Simulation summary

3C-silicon carbide, C-on-Si antisite defect, 3C polytype, charge 0, Td symmetry, local vibrational mode: the highest of 2, mostly of atoms other than the defect's C, in a phonon gap | RPBE at r²SCAN's lattice (remark: its lab check passed, but had no case like this) | harmonic wavenumber: 715 cm-1
AlN(10-10) fully covered with Al–NH2 and N–H groups (one adsorbate per top-layer Al or N), band of the antisymmetric N-H stretch of weakly hydrogen-bonded NH2 bonded to Al (3 modes per cell) at the reacting site after the step N-H* + HfCl4 → N-HfCl3* + HCl, computational cell 0.9 nm² in area | r²SCAN+rVV10 (remark: noisy force constants; the product may have lower forms) | harmonic wavenumber (intensity-weighted mean): 3551 cm-1 | harmonic wavenumber with D in place of H: 2612 cm-1
otherwise H-covered Si(110), band of the Si-H stretch of SiH3 bonded to Ge (2 modes per cell) at the reacting site after the step SiH4(g) → SiH3* + H* (at two bonded surface atoms (bare Ge and bare Ge)), 1.3 nm² cell | r²SCAN+rVV10 (remark: the product may have lower forms) | harmonic wavenumber (intensity-weighted mean): 2210 cm-1 | anharmonic wavenumber (Morse estimate): 2133 cm-1 | harmonic wavenumber with D in place of H: 1588 cm-1
monoclinic zirconia (P21/c), Si replacing Zr adjacent to interstitial H, charge -1, C1 symmetry, local vibrational mode: the 3rd highest of 6 | r2SCAN (remark: its lab check passed, but had no case like this) | harmonic wavenumber: 941 cm-1 | harmonic wavenumber (D in place of the defect's H): 928 cm-1 | harmonic wavenumber (³⁰Si in place of ²⁸Si at the defect's Si): 938 cm-1 | harmonic wavenumber (¹⁸O in place of ¹⁶O at an O 1.64 Å from the defect's Si): 920 cm-1
β-silicon nitride, C replacing Si adjacent to Ti replacing Si, charge +1, C1 symmetry, local vibrational mode: the 2nd highest of 2 | HSE06 at r²SCAN's lattice | harmonic wavenumber: 1301 cm-1
hydroxylated monoclinic HfO2(001), with 7.6 bridging OH per nm², band of the bend of OH bonded to two Hf (the highest in wavenumber of 3 such; one mode per cell) at the reacting site after the step O-H* + SiMe3(NMe2) → O-SiMe3* + HNMe2, 1.1 nm² cell | PBEsol (remark: such values missed their lab check in r2SCAN+rVV10; the product may have lower forms) | harmonic wavenumber: 1194 cm-1
monoclinic gallium oxide, C replacing O, charge +4, at a 4-fold site of Ga and a 3-fold site of O, C1 symmetry, local vibrational mode: the 3rd highest of 3 found about its light atoms, mostly of atoms other than the defect's C | PBEsol at r²SCAN's lattice (remark: its lab check passed, but had no case like this; further local modes may be missing) | harmonic wavenumber (80-site cell, one k-point): 1052 cm-1
bare Mo(110), band of the rock of CH2 bonded to C and S (mixed with the rock of CH3 bonded to C; one mode per cell) at the reacting site after the step EtSH → SEt* + H* (EtSH dissociates at a bond to H), 1.1 nm² cell | PBEsol (remark: such values missed their lab check in r2SCAN+rVV10; the product may have lower forms) | harmonic wavenumber: 728 cm-1
wurtzite gallium nitride (P63mc), Li replacing Ga adjacent to interstitial Li, charge -1, Cs symmetry, local vibrational mode: the highest of 9 found about its light atoms | PBEsol at r²SCAN's lattice (remark: further local modes may be missing) | harmonic wavenumber: 786 cm-1
amorphous SiO2 with a surface OH density of 4.1 nm⁻², band of the Si-C stretch of CH2 bonded to C and Si (mixed with the skeletal bend at Si bonded to C, two Cl and O; one mode per cell) at the reacting site after the step O-H* + Si(nPr)Cl3 → O-Si(nPr)Cl2* + HCl, computational cell 1.5 nm² in area | rev-vdW-DF2 (remark: such values missed their lab check in r2SCAN+rVV10; one small patch, and a learned potential made the glass; the product may have lower forms) | harmonic wavenumber: 764 cm-1
alpha-Al2O3 (R-3c), interstitial H next to interstitial O, charge -1, C1 symmetry, local vibrational mode: the 3rd highest of 5, shared by the defect's O and H | r2SCAN | harmonic wavenumber: 1054 cm-1 | harmonic wavenumber (80-site cell, one k-point): 1064 cm-1 | harmonic wavenumber (¹⁸O in place of ¹⁶O at the defect's O): 1047 cm-1 | harmonic wavenumber (¹⁸O in place of ¹⁶O at an O 0.99 Å from the defect's H): 1043 cm-1
H-saturated Si0.5Ge0.5(100)-(2×1) with one H per dimerized surface atom, band of the Mo-Cl stretch of Cl bonded to Mo (mixed with the skeletal bend at Mo bonded to Cl, two O and Si; one mode per cell) at the reacting site after the step Si-H* + MoO2Cl2 → Si-MoO2Cl* + HCl, computational cell 1.2 nm² in area | PBEsol (remark: one random arrangement of the alloy; the product may have lower forms) | harmonic wavenumber: 428 cm-1